compound  space group  case  theory  remark  result  experiment
V2Nb2S5Se3  Pm  spins ferromagnetic  SOGGA11  doubtful: it includes the strain energy of another functional's geometry  enthalpy of formation -0.82 eV/atom  -
Cd₃MnS₃Se  Amm2, #38  -  PBEsol  -  hole effective mass (harmonic mean over directions) 0.278 m_0; max. atomic spin moment ms 4.256 Bohr magnetons; median photon energy of the optical transitions 4.910 eV  -
NiAg₆Al  P4/mmm, #123  -  EAM (force field)  -  softest optical mode frequency at q = 0 (negative if unstable) 81.43 cm^-1  -
Mg₅MnPt₆  Immm, #71  -  SevenNet-0 (machine-learned potential)  not the ground state  enthalpy of formation -0.76 eV/atom  -
Cd₇S₅SeTe  R3m, #160  under 4.5 GPa pressure  PBEsol  -  atomic volume 20.0 Å^3/atom  -
PbSn2ZnTe4  Pmm2  -  PBEsol  -  R at 589 nm 66.39 %; refractive index n (λ = 589 nm) 4.149; extinction coefficient at 589 nm 4.782; refractive index n (λ = 193 nm) 1.204; extinction coefficient at 193 nm 2.011  -
TiRuIr₂Si₅  P3m1, #156  -  PBEsol  -  R at 589 nm 44.78 %; refractive index n (λ = 589 nm) 2.948; extinction coefficient at 589 nm 2.402; refractive index n (λ = 193 nm) 2.235; extinction coefficient at 193 nm 2.520  -
In₄Ga₂AlP₇  R3m, #160  +1% uniaxial strain parallel to [11̄00]  PBEsol  -  average electron effective mass 0.09 m_0  -
Sn₄H₆Cl₁₀Ge₄  P1̄, #2  -  vdW-DF-C09  -  average electron effective mass 1.27 m_0  -
PbSi6CGe6  Cm  -  PET-OMAD-S (machine-learned potential)  -  enthalpy of formation 0.18 eV/atom  -
Ti₃NiGe₂Si₂  Pmm2, #25  -  PBEsol  -  enthalpy of formation -0.47 eV/atom  -
CsTaCl₆  C2/m, #12  -  PBEsol  -  softest optical mode frequency at q = 0 (negative if unstable) 29.49 cm^-1; direction-averaged optical dielectric constant 3.051; static refractive index n(0) averaged over directions 1.747  -
In₄SiS₄  Cc, #9  -1% uniaxial strain parallel to [010]  HSE06  -  theoretical direct gap Eg,dir 0.931 eV  -
Ba2PdTe  R-3m  -  MACE-MPA-0 (machine-learned potential)  -  softest optical mode frequency at q = 0 (negative if unstable) 62.35 cm^-1  -
W₂Ir₄CuNi  P4/nmm, #129  (001) in-plane biaxial strain of +3%  r2SCAN  doubtful  strain energy per atom 27.20 meV per atom  -
LuSbO₃  R3m, #160  -  PBEsol+D3(BJ)  -  atomic volume 16.0 Å^3/atom  -
Fe₂Ir₄Au₃  C2/m, #12  -  LDA  doubtful: it includes the strain energy of another functional's geometry  enthalpy of formation 0.28 eV/atom  -
Zn₃SnPb₂As₃Sb₃  Cm, #8  -  HSE06  -  enthalpy of formation -0.07 eV/atom  -
Fe₈PtNi  P3m1, #156  -  PET-OMat-S (machine-learned potential)  without LO-TO splitting  highest phonon wavenumber at q = 0 (without LO–TO splitting) 282 cm^-1  -
Mg₄CdSe₂Te₃  R3m, #160  -  PBEsol  -  atomic volume 30.7 Å^3/atom  -
Zr₄W  I4/m, #87  -  LDA  -  density of states N(E) averaged over approximately EF ± 0.2 eV 1.194 states/eV per atom  -
MgSc₃O  Cmcm, #63  -  r2SCAN  -  density of states N(E) averaged over approximately EF ± 0.2 eV 0.681 states/eV per atom  -
Mg₂Y₃  P4/mmm, #123  under 1.5 GPa pressure  r2SCAN  -  ΔV/V -3.298 %  -
Pd₃Hf  Pm3̄m, #221  -  LAK  -  density of states N(E) averaged over approximately EF ± 0.2 eV 0.185 states/eV per atom; mean carrier speed at the Fermi energy 3.737 10⁵ m/s  -
PuCl₃  -  atomically thin sheet  PBEsol  doubtful  density of states N(E) averaged over approximately EF ± 0.2 eV 2.191 states/eV per atom; near-EF spin polarization 100 %  -
Rb₂CuAuC₄  P4/mmm, #123  -  PET-MAD-S 1.6+D3(BJ) (machine-learned potential)  -  Hill-averaged shear modulus GH 16.15 GPa; modulus of elasticity (Hill average) 42.09 GPa; single-crystal elastic constant C11 29.06 GPa; single-crystal elastic constant C12 17.95 GPa; single-crystal elastic constant C13 -1.20 GPa; single-crystal elastic constant C33 354.1 GPa  -
β-HgS  -  +1.2% uniaxial strain parallel to [110]  AM05  -  strain energy per atom 0.508 meV per atom; applied uniaxial stress (σ > 0 for tension) 0.519 GPa  -
Ag₃PO₄  P4̄3n, #218  -0.8% uniaxial strain parallel to [001]  sX-LDA  -  absorption edge at α = 10 μm⁻¹ 4.958 eV; R at 589 nm 10.21 %; refractive index n (λ = 589 nm) 1.938; extinction coefficient at 589 nm 0.021; refractive index n (λ = 193 nm) 2.329; extinction coefficient at 193 nm 0.480  unstrained Ag3PO4 (cubic H2_1, P-43n): refractive index 1.975 (at 589 nm)
Ba₈Sn₃GeP₈  P1, #1  -  PBEsol  -  atomic volume 30.0 Å^3/atom  -
Fe₂Pd₆CuAg  Cm, #8  -  PET-OMat-S (machine-learned potential)  -  enthalpy of formation -0.06 eV/atom  -
Co₃In₂  P3̄m1, #164  -  PBEsol  -  total magnetic moment per atom 0.69 Bohr magnetons per atom  -
CsSrCaO₆Cl  R3, #146  -  DSH  -  theoretical direct gap Eg,dir 5.359 eV  -